* the reaction Rh(hfac)(CO)2* → Rh(hfac)(CO)* + CO* on Rh(111) precovered with 5.7 NH per nm², 1.57 nm² cell, hfac: hexafluoroacetylacetonate: r²SCAN+rVV10//rev-vdW-DF2 (remark: the same calculation in rev-vdW-DF2 missed its lab check on clean surfaces' barriers; the slab's lower magnetic state isn't used) ETS − EIS, with the adsorbed reactant as initial state 0.34 eV, saddle-point energy with respect to the gaseous reactant -3.01 eV, coverage-induced shift of the transition-state energy from its clean-surface value, both relative to the gas phase 0.80 eV
* scission of surface-bound CHCCCHCCO into surface-bound CHCCCHC and CO on Ir(100): RPBE//rev-vdW-DF2 ETS − EIS, with the adsorbed reactant as initial state 0.58 eV
* reaction MoCp(CO)2(NO)* → Mo(CO)2(NO)* + (Cp)* on Mo(110) precovered with 4.6 NH per nm², 1.75 nm² of surface per periodic cell: r²SCAN+rVV10//rev-vdW-DF2 (remark: the same calculation in rev-vdW-DF2 missed its lab check on clean surfaces' barriers; an adsorbed state may be short-lived; the barrier may be far too high, as the path may not begin at the reactant's lowest pose; DFT didn't follow the whole path) ETS − EIS, with the adsorbed reactant as initial state 2.82 eV
* the reaction CH3OH* → CH2OH* + H* on Ru(10-15) precovered with 2.2 tmm per nm², 1.35 nm² cell, tmm: trimethylenemethane: r²SCAN+rVV10//rev-vdW-DF2 (remark: the same calculation in rev-vdW-DF2 missed its lab check on clean surfaces' barriers; the layer rearranges into a lower form than its reference; the layer has a lower arrangement that the search missed; the barrier may be far too high, as the path may not begin at the reactant's lowest pose; counts from the reactant's rearranged layer; the top may be too high, as its layer is in a higher form than the reactant's; the search may have missed a lower arrangement of the layer) ETS − EIS, with the adsorbed reactant as initial state 0.66 eV, reverse Ea relative to isolated adsorbed products 1.02 eV
* reaction Ru(acac)3* → Ru(CH3C(O)CC(CH3)O)(acac)2* + H* on Al-terminated RuAl(100) precovered with 1.9 CH3CH(CH2)CH3 per nm², 1.61 nm² cell, acac: acetylacetonate: rev-vdW-DF2 (remark: this method missed its lab check on clean surfaces' barriers) ETS − EIS, with the adsorbed reactant as initial state 2.27 eV, coverage-induced shift of the transition-state energy from its clean-surface value, both relative to the gas phase 0.11 eV
* the reaction SiH3Cl* → SiH2Cl* + H* on Ni/Si-terminated NiSi(111) precovered with 7.8 Ni per nm², 1.16 nm² cell: r²SCAN+rVV10//rev-vdW-DF2 (remark: the same calculation in rev-vdW-DF2 missed its lab check on clean surfaces' barriers; an adsorbed state may be short-lived; it may split as it lands; the saddle is mainly another motion than the bond's breaking) ETS − EIS, with the adsorbed reactant as initial state 0.00 eV
* reaction Ta((CH3)3CN)(N(CH3)2)(NH2)* → Ta((CH3)3CN)(HN(CH3)2)(NH)* on N-terminated ε-TaN(10-11): r²SCAN+rVV10//rev-vdW-DF2 (remark: the same calculation in rev-vdW-DF2 missed its lab check) ETS − EIS, with the adsorbed reactant as initial state 1.62 eV